Calculated properties

With r2SCAN+rVV10//rev-vdW-DF2, we obtain for Si2H6(ads) → 2 SiH3(ads) on Mo(110) with 8.9 preadsorbed Cl atoms per nm² (slab area 1.12 × 10⁻¹⁴ cm² per cell) (remark: the same calculation in rev-vdW-DF2 missed its lab check on clean surfaces' barriers; the layer rearranges into a higher form than its reference, and a lower one may exist; only an estimate, as no saddle converged) a reverse activation barrier from the separately adsorbed products of 1.01 eV and an ETS relative to the gas-phase reactant of 0.86 eV.